Simulation summary

PBEsol run on BaLaCuS4 in I4mm finished: lowest optical phonon at the zone centre (negative if imaginary) = 69.16 cm⁻¹
r2SCAN run on ScAgS2 in P3m1 finished: lowest optical phonon at the zone centre (negative if imaginary) = 46.14 cm⁻¹
MACE-MPA-0 (machine-learned potential) run on Sc2Se in P6_3mc, fixed Sc2S cell finished: lowest optical phonon at the zone centre (negative if imaginary) = 71.64 cm⁻¹
HSE06 run on Rb4ClBr3 in Pm-3m, uniaxially strained by -2.4% along [110] finished: lowest optical phonon at the zone centre (negative if imaginary) = 32.63 cm⁻¹
AM05 run on LiBaSb in P-6m2 finished: lowest optical phonon at the zone centre (negative if imaginary) = 69.26 cm⁻¹
PBEsol run on orthorhombic ZnGeN2 in Pna21, +2.25% biaxial strain in the (001) plane, other dimensions held finished: lowest optical phonon at the zone centre (negative if imaginary) = 125.9 cm⁻¹, mean electronic relative permittivity = 6.288, long-wavelength refractive index (mean over directions) = 2.508 [observed: ZnGeN2 (Pna21): refractive index = 2.34 (film, at 632.8 nm, in the basal plane, TM guided mode, assumed to be n_y)]
r2SCAN run on AgCuSc2Se4 in I-42m finished: lowest optical phonon at the zone centre (negative if imaginary) = 26.72 cm⁻¹
PET-OMat-S (machine-learned potential) run on MgCuSe2 in Cm finished: lowest optical phonon at the zone centre (negative if imaginary) = 47.19 cm⁻¹
SevenNet-0 (machine-learned potential) run on BaSr3O4 in Pm-3m, (001)-plane biaxial strain: +1% finished: lowest optical phonon at the zone centre (negative if imaginary) = 73.86 cm⁻¹
MACE-MPA-0 (machine-learned potential) run on La2Ni3Ge in P-6m2, (0001)-plane biaxial strain: -1% finished: lowest optical phonon at the zone centre (negative if imaginary) = 70.68 cm⁻¹
r2SCAN run on beta-copper(I) aluminate finished: lowest optical phonon at the zone centre (negative if imaginary) = 64.09 cm⁻¹
r2SCAN run on Fe2CrCSn in P4/mmm, -1.5% uniaxial strain along [001] finished: lowest optical phonon at the zone centre (negative if imaginary) = 158.5 cm⁻¹
r2SCAN run on Mg2ZnO3 in C2/m finished: lowest optical phonon at the zone centre (negative if imaginary) = 158.2 cm⁻¹, mean lattice thermal conductivity at 300 K = 13.85 W/(m K), mean lattice thermal conductivity at 300 K with a single isotope of each element = 14.18 W/(m K)
HISS+SOC run on titanium cobalt antimonide in P4/nmm finished: lowest optical phonon at the zone centre (negative if imaginary) = 93.88 cm⁻¹
PBEsol run on NbTi3Sb2P2 in P3m1, uniaxially strained by +1.5% along [0001] finished: lowest optical phonon at the zone centre (negative if imaginary) = 97.66 cm⁻¹
PET-MAD-S 1.6 (machine-learned potential) run on Zn2Al in Cmmm, fixed Ag2Al cell finished: lowest optical phonon at the zone centre (negative if imaginary) = 31.98 cm⁻¹
SevenNet-0 (machine-learned potential) run on MoCu2Al in P63/mmc finished: lowest optical phonon at the zone centre (negative if imaginary) = -85.04 cm⁻¹
PBEsol run on silver aluminum disulfide in P3m1, (11-20)-plane biaxial strain: +1.5% finished: lowest optical phonon at the zone centre (negative if imaginary) = 34.55 cm⁻¹, mean electronic relative permittivity = 8.046, long-wavelength refractive index (mean over directions) = 2.837 [observed: unstrained AgAlS2 (chalcopyrite, I-42d): refractive index = 2.3]
PBEsol run on CaVZnF6 in P312, +3.6% biaxial strain parallel to (0001), zero out-of-plane strain finished: lowest optical phonon at the zone centre (negative if imaginary) = 120.5 cm⁻¹
PBEsol run on V2W2CN3 in Pmm2 finished: lowest optical phonon at the zone centre (negative if imaginary) = 123.0 cm⁻¹, electron-phonon coupling constant λ = 0.423, electrons' mean free path at 300 K = 7.507 nm
PBEsol run on Hf3Sn in P63/mmc finished: lowest optical phonon at the zone centre (negative if imaginary) = 51.34 cm⁻¹
PBEsol run on Mn3N in P-6m2 finished: lowest optical phonon at the zone centre (negative if imaginary) = 195.3 cm⁻¹
HSE06 run on RbNaCdO2 in C2/m finished: lowest optical phonon at the zone centre (negative if imaginary) = 43.65 cm⁻¹
rVV10 run on zirconium monotelluride in P4/nmm, (001)-plane biaxial strain: +2.4% (remark: doubtful) finished: lowest optical phonon at the zone centre (negative if imaginary) = 47.61 cm⁻¹